DFT results

## amorphous Si3N4 with 4.3 NH2 and 4.3 NH per nm², carrying the product of N-H* + MoO2(acac)2 → N-MoO2(acac)* + Hacac, reaction MoO2(acac)* + H2 → MoHO2* + Hacac, cell footprint 2.33 nm², gas pressure set to 10 Pa
transition-state theory on r²SCAN+rVV10 results
remark: not checked against measurements; its edge-sharing tetrahedra may be unusually reactive; one patch of a glass that a learned potential made; the precursor's own reaction is doubtful; the reference surface relaxed to a lower form; the slab has a lower form
log10 of the net rate per site in s⁻¹ at 150 °C, for this reaction in the absence of competing ones: -13.5
log10 of the net rate per site in s⁻¹ at 250 °C, for this reaction in the absence of competing ones: -10.4
log10 of the net rate per site in s⁻¹ at 350 °C, for this reaction in the absence of competing ones: -8.3
log10 of the net rate per site in s⁻¹ at 450 °C, for this reaction in the absence of competing ones: -6.8

## bare W(110), reaction Al(iBu)3 → C12H26Al* + H* (by C-H scission; Al(iBu)3 = triisobutylaluminium) at a full inhibitor layer of aniline (bound by aniline → C6H6N* + ½ H2; 2.7 per nm²), 1.48 nm² cell, gas at 10 Pa
transition-state theory on r²SCAN+rVV10 results
remark: not checked against measurements; assumes that the H is carried off; with estimated vibrations
log10 of the net rate per site in s⁻¹ at 150 °C, for this reaction in the absence of competing ones: -7.9
log10 of the net rate per site in s⁻¹ at 250 °C, for this reaction in the absence of competing ones: -5.5
log10 of the net rate per site in s⁻¹ at 350 °C, for this reaction in the absence of competing ones: -5.1

## amorphous HfO2 with 6.7 OH per nm², reaction O-[C6H15Si]* + Hf(NMe2)4 → O-Hf(NMe2)3* + [C6H15Si]NMe2 (Hf(NMe2)4 = tetrakis(dimethylamido)hafnium) at a full inhibitor layer of butyl(dimethylamino)dimethylsilane (bound by SiMe2(nBu)(NMe2) + H* → SiC6H15* + C2H7N; 2.5 per nm²), less one molecule per cell,, 1.19 nm² cell, gas at 10 Pa
transition-state theory on HSE06-D3(BJ)//r²SCAN+rVV10 results
remark: not checked against measurements; from a constrained structure, not a true saddle; one patch of a glass that a learned potential made; other bonds change too; with estimated vibrations
log10 of the net rate per site in s⁻¹ at 150 °C, for this reaction in the absence of competing ones: -22.1
log10 of the net rate per site in s⁻¹ at 250 °C, for this reaction in the absence of competing ones: -19.2
log10 of the net rate per site in s⁻¹ at 350 °C, for this reaction in the absence of competing ones: -17.2

## bare TiN(100), reaction [C4H7O]* + MoO2Cl2 → Cl* + [C4H7O]MoO2Cl* at a full inhibitor layer of butanal (bound by butanal → C4H7O* + ½ H2; 5.6 per nm²), 1.78 nm² cell, gas at 10 Pa
transition-state theory on optB88-vdW//r²SCAN+rVV10 results
remark: not checked against measurements; from a constrained structure, not a true saddle; its electronic state is in doubt; the top may be a constrained point on the way into the layer; with estimated vibrations
log10 of the net rate per site in s⁻¹ at 250 °C, for this reaction in the absence of competing ones: -6.4
log10 of the net rate per site in s⁻¹ at 400 °C, for this reaction in the absence of competing ones: -5.4

## clean (111) facet of Cu, reaction C4H7O2* → C3H7* + CO2 at a full inhibitor layer of butanoic acid (bound by nPrCOOH → C4H7O2* + ½ H2; 6.1 per nm²), simulation cell cross-section 1.48 nm²
transition-state theory on r²SCAN+rVV10 results
remark: this method missed its lab check on layers' densities and losses; faster ways of decomposing weren't searched; with estimated vibrations
log10 of the net rate per site in s⁻¹ at 150 °C, for this reaction in the absence of competing ones: -19.6
log10 of the net rate per site in s⁻¹ at 250 °C, for this reaction in the absence of competing ones: -13.3
log10 of the net rate per site in s⁻¹ at 350 °C, for this reaction in the absence of competing ones: -9.1
log10 of the net rate per site in s⁻¹ at 450 °C, for this reaction in the absence of competing ones: -6.0

## amorphous Al2O3 with 7.2 OH per nm², reaction C6H12BO3* + H* → C6H13BO3 at a full inhibitor layer of pinacolborane (bound by HBpin + H* → BC6H12O2* + H2; 2.7 per nm²), 1.11 nm² cell
transition-state theory on r²SCAN+rVV10 results
remark: this method missed its lab check on layers' densities and losses; one patch of a glass that a learned potential made; the slab has a lower form
log10 of the net rate per site in s⁻¹ at 150 °C, for this reaction in the absence of competing ones: 2.0
log10 of the net rate per site in s⁻¹ at 250 °C, for this reaction in the absence of competing ones: 5.3
log10 of the net rate per site in s⁻¹ at 350 °C, for this reaction in the absence of competing ones: 7.4
log10 of the net rate per site in s⁻¹ at 450 °C, for this reaction in the absence of competing ones: 8.6

## clean (110) facet of Mo, reaction MoCl5 → MoCl4* + Cl* at a full inhibitor layer of pinacolborane (bound by HBpin → BC6H12O2* + ½ H2; 2.6 per nm²), cell footprint 1.54 nm², gas pressure set to 10 Pa
transition-state theory on rev-vdW-DF2//r²SCAN+rVV10 results
remark: not checked against measurements; each molecule is taken to wait as the bound ion; from a constrained structure, not a true saddle; other bonds change too; the adsorbed precursor is ionized, so this holds only at about one per cell; the top may be a constrained point on the way into the layer; with estimated vibrations
log10 of the net rate per site in s⁻¹ at 250 °C, for this reaction in the absence of competing ones: -5.4
log10 of the net rate per site in s⁻¹ at 400 °C, for this reaction in the absence of competing ones: -1.8
log10 of the net rate per site in s⁻¹ at 550 °C, for this reaction in the absence of competing ones: -1.3

## amorphous SiO2 with 4.1 OH per nm², reaction O-H* + Ir(MeCp)(chd) → O-Ir(MeCp)(chd·H)* (Ir(MeCp)(chd) = (1,3-cyclohexadiene)(methylcyclopentadienyl)iridium), 1.45 nm² cell, gas at 10 Pa
transition-state theory on ωB97M-V//r²SCAN+rVV10 results
remark: r2SCAN+rVV10 missed its lab check on sticking probabilities; one patch of a glass that a learned potential made; the product can fall back, so it assumes a further step that takes 1 s; the saddle may be that of another motion; the slab has a lower form; with estimated vibrations
log10 of the net rate per site in s⁻¹ at 150 °C, for this reaction in the absence of competing ones: -4.2
log10 of the net rate per site in s⁻¹ at 250 °C, for this reaction in the absence of competing ones: -6.3
log10 of the net rate per site in s⁻¹ at 350 °C, for this reaction in the absence of competing ones: -7.8
log10 of the net rate per site in s⁻¹ at 450 °C, for this reaction in the absence of competing ones: -8.8

## clean C54-TiSi2(001), reaction C2H5O* + H2 → EtOH + H* at a full inhibitor layer of ethanol (bound by EtOH → C2H5O* + H*; 5.1 per nm²), cell footprint 1.57 nm², gas pressure set to 10 Pa
transition-state theory on optB88-vdW//r²SCAN+rVV10 results
remark: r2SCAN+rVV10 missed its lab check on layers' densities and losses; other bonds change too; the loss may only thin the layer; the reference surface relaxed to a lower form; the slab has a lower form; the surface rearranged as it relaxed
log10 of the net rate per site in s⁻¹ at 150 °C, for this reaction in the absence of competing ones: -13.5
log10 of the net rate per site in s⁻¹ at 250 °C, for this reaction in the absence of competing ones: -9.6
log10 of the net rate per site in s⁻¹ at 350 °C, for this reaction in the absence of competing ones: -7.0
log10 of the net rate per site in s⁻¹ at 450 °C, for this reaction in the absence of competing ones: -5.2

## amorphous Ta2O5 with 4.7×10¹⁴ OH/cm², reaction Mo(MeCp)(CO)2(NO) → Mo(CO)2(NO)* + MeCp* (Mo(MeCp)(CO)2(NO) = dicarbonyl(methylcyclopentadienyl)(nitrosyl)molybdenum), cell footprint 1.27 nm², gas pressure set to 10 Pa
transition-state theory on ωB97M-V//r²SCAN+rVV10 results
remark: r2SCAN+rVV10 missed its lab check on sticking probabilities; one patch of a glass that a learned potential made; the product can fall back, so it assumes a further step that takes 1 s; the saddle may be that of another motion; the slab has a lower form; with estimated vibrations
log10 of the net rate per site in s⁻¹ at 150 °C, for this reaction in the absence of competing ones: -12.6
log10 of the net rate per site in s⁻¹ at 250 °C, for this reaction in the absence of competing ones: -11.3
log10 of the net rate per site in s⁻¹ at 350 °C, for this reaction in the absence of competing ones: -11.9
log10 of the net rate per site in s⁻¹ at 450 °C, for this reaction in the absence of competing ones: -12.3

## a-MoO3 surface (4.1 OH nm⁻²) representing the native oxide of molybdenum, reaction O-[C3H9Si]* + MoCl5 → O-MoCl4* + [C3H9Si]Cl at a full inhibitor layer of (dimethylamino)trimethylsilane (bound by SiMe3(NMe2) + H* → SiC3H9* + C2H7N; 2.7 per nm²), cell footprint 1.46 nm², gas pressure set to 10 Pa
transition-state theory on optB88-vdW//r²SCAN+rVV10 results
remark: not checked against measurements; an unconfirmed saddle; one patch of a glass that a learned potential made; with estimated vibrations
log10 of the net rate per site in s⁻¹ at 250 °C, for this reaction in the absence of competing ones: -19.8
log10 of the net rate per site in s⁻¹ at 400 °C, for this reaction in the absence of competing ones: -15.5
log10 of the net rate per site in s⁻¹ at 550 °C, for this reaction in the absence of competing ones: -12.7

## clean (0001) facet of Ru, reaction Ru(EtCp)2 → C14H17Ru* + H* (by C-H scission; Ru(EtCp)2 = bis(ethylcyclopentadienyl)ruthenium) at a full inhibitor layer of (dimethylamino)dimethyl(3,3,3-trifluoropropyl)silane (bound by SiMe2(C2H4CF3)(NMe2) → SiC7H15NF3* + ½ H2; 1.9 per nm²), less one molecule per cell,, cell footprint 1.57 nm², gas pressure set to 10 Pa
transition-state theory on rev-vdW-DF2//r²SCAN+rVV10 results
remark: not checked against measurements; an unconfirmed saddle; assumes that the H is carried off; with estimated vibrations
log10 of the net rate per site in s⁻¹ at 150 °C, for this reaction in the absence of competing ones: 4.2
log10 of the net rate per site in s⁻¹ at 250 °C, for this reaction in the absence of competing ones: 4.1
log10 of the net rate per site in s⁻¹ at 350 °C, for this reaction in the absence of competing ones: 4.1

## H-terminated Si0.5Ge0.5(100)-(2×1) (one H per dimer atom), reaction Ru(dmbd)(CO)3 → Ru(dmbd)(CO)2* + CO (Ru(dmbd)(CO)3 = tricarbonyl(2,3-dimethylbutadiene)ruthenium), cell footprint 1.22 nm², gas pressure set to 10 Pa
transition-state theory on optB88-vdW//r²SCAN+rVV10 results
remark: r2SCAN+rVV10 missed its lab check on sticking probabilities; one random arrangement of the alloy; with estimated vibrations
log10 of the net rate per site in s⁻¹ at 150 °C, for this reaction in the absence of competing ones: -10.3
log10 of the net rate per site in s⁻¹ at 250 °C, for this reaction in the absence of competing ones: -8.4
log10 of the net rate per site in s⁻¹ at 350 °C, for this reaction in the absence of competing ones: -7.1
log10 of the net rate per site in s⁻¹ at 450 °C, for this reaction in the absence of competing ones: -6.1